cubic Zn3CdS4 (P-43m); r²SCAN; static k value: 8.8
trigonal Sn2Sc6O (P-3m1); r²SCAN; Sc RMS displacement per axis at 0 K: 0.047 angstrom; Sn RMS displacement per axis at 0 K: 0.037 angstrom; O RMS displacement per axis at 0 K: 0.058 angstrom
tetragonal Ga4GeSb2Se (I-42m), temp. 600 K; r²SCAN+rVV10; median mean free path of heat carriers: 42 nm; median group velocity of heat-carrying phonons: 2.1 km s⁻¹; median phonon lifetime (heat-carrying modes): 19 ps
rhombohedral GdRbS2 (R-3m), temp. 600 K; r²SCAN+rVV10; a-axis lattice thermal conductivity of a single 100 nm grain: 2.0 W m⁻¹ K⁻¹; b-axis lattice thermal conductivity of a single 100 nm grain: 2.0 W m⁻¹ K⁻¹; intragranular κ_lat along the c axis (grain size 100 nm): 1.1 W m⁻¹ K⁻¹